Calculated properties

With SevenNet-0 (machine-learned potential), we obtain for K2Au2SeS3 (Amm2) a heat of formation of -0.59 eV per atom.

Calculations on SnGeSi2O8 (Immm) with WC yield a heat of formation of -2.09 eV per atom.

With r2SCAN-L, we obtain for CsSiTe3 (P-1) a heat of formation of -0.54 eV per atom.

With r2SCAN meta-GGA, we obtain for CdZn2O3 (P31m) a heat of formation of -1.45 eV per atom.

With r2SCAN+D3(BJ)-ATM, we obtain for InGa2Al3As6 (P3m1) (remark: doubtful: it includes the strain energy of another functional's geometry) a heat of formation of -0.49 eV per atom.

Calculations on InB4N3P2 (Cm) with vdW-DF-cx (remark: doubtful: it includes the strain energy of another functional's geometry) yield a heat of formation of -0.40 eV per atom.

Calculations on CaPd2Sn (R-3m) with DFT-LDA (remark: doubtful: it includes the strain energy of another functional's geometry) yield a heat of formation of -0.71 eV per atom.

With PBEsol+D3(BJ)-ATM, we obtain for Al2Se2ClBr (Cm) a heat of formation of -1.08 eV per atom.

Calculations on CsAsO3 (Pmmn) with r2SCAN meta-GGA yield a heat of formation of -1.44 eV per atom.

With HSE06 hybrid DFT, we obtain for Sr3Sc2Cu2O5Te2 (I4/mmm) a heat of formation of -2.47 eV per atom.

Calculations on Sr2PtAu3 (R-3m) with MACE-MPA-0 (machine-learned potential) yield a heat of formation of -0.65 eV per atom.

Calculations on KLiNb2O6 (R3m) with MACE-MPA-0 (machine-learned potential) yield a heat of formation of -2.58 eV per atom.

Calculations on WMoTiC3 (P-6) with BLYP (remark: doubtful: it includes the strain energy of another functional's geometry) yield a heat of formation of -0.18 eV per atom.

With DFT-LDA, we obtain for Y2Zr2GeSi (P4mm) a heat of formation of -0.76 eV per atom.

Calculations on Cd5Se4Te (I4/mmm) with PET-MAD-S 1.6 (machine-learned potential) yield a heat of formation of -0.59 eV per atom.

With HSE06 hybrid DFT, we obtain for Cu2Ag (Cmcm) (remark: doubtful: it includes the strain energy of another functional's geometry) a heat of formation of 0.08 eV per atom.

Calculations on Sr2Mg4Bi3Sb (Amm2) with r2SCAN+rVV10 (remark: doubtful: it includes the strain energy of another functional's geometry) yield a heat of formation of -0.69 eV per atom.

With MACE-MPA-0 (machine-learned potential), we obtain for CdZnTe2 (P-4m2) a heat of formation of -0.48 eV per atom.

With SOGGA11, we obtain for Zr8CuRuRh2 (I4/mmm) a heat of formation of -0.43 eV per atom.

With MACE-MPA-0 (machine-learned potential), we obtain for CaAgO2 (C2/m) (remark: doubtful) a heat of formation of -1.68 eV per atom.

Calculations on SrCaAu2Ga2 (P-3m1) with MACE-MPA-0 (machine-learned potential) yield a heat of formation of -0.68 eV per atom.

Calculations on ZrSe2I2 (C2/m) with rVV10 yield a heat of formation of -1.07 eV per atom.

With mBEEF, we obtain for HfZrInN (P-3m1) a heat of formation of -1.14 eV per atom.

With r2SCAN meta-GGA, we obtain for IrInO4 (I41md) a heat of formation of -1.17 eV per atom.

Calculations on RePt8 (I4/mmm) with vdW-DF2 yield a heat of formation of -0.03 eV per atom.

Calculations on MoCu3 (Fm-3m) with RPA@PBEsol (remark: doubtful: it includes the strain energy of another functional's geometry) yield a heat of formation of 0.34 eV per atom.

With DFT (PBEsol), we obtain for BaCaPI (R3m) a heat of formation of -1.50 eV per atom.

Calculations on Cs3Na3As2 (R-3m) with SevenNet-l3i5 (machine-learned potential) yield a heat of formation of -0.31 eV per atom.

With DFT (PBEsol), we obtain for ZrHfGa6 (P4/mmm) a heat of formation of -0.46 eV per atom.

With optB86b-vdW, we obtain for V2Ru (P4/mmm) a heat of formation of -0.28 eV per atom.

With DFT-LDA, we obtain for GeSi9 (R3m) (remark: doubtful: it includes the strain energy of another functional's geometry) a heat of formation of 0.01 eV per atom.

Calculations on KZn2InSe4 (I222) with PBEsol+D3(BJ) (remark: doubtful: it includes the strain energy of another functional's geometry) yield a heat of formation of -0.54 eV per atom.